DFT results

DFT-PBEsol predicts that an ordered alloy with Te substituting for 1 of 16 Mo atoms in Mo (space group Im-3m, #229) (neutral Mo15Te cell of symmetry Pm-3m) has a mean lattice constant a (of the host's cell) of 3.146 Å.